First-principles data

Compound & Symmetry & Case & Theory & Remark & Static dielectric constant ε0 \\
\hline
NaScBi2O6 & R3 & -3% biaxial strain in the (0001) plane & GGA-PBEsol & doubtful & 20.7 \\
BrCl5InLi2Rb & P1 & - & r²SCAN & - & 6.9 \\
Ca4PCl5 & C2/m & +1% uniaxial strain along [100] & GGA-PBEsol & - & 7.7 \\
Ti4Pt4Pb3Si & Pmm2 & - & GGA-PBEsol & doubtful & 27.8 \\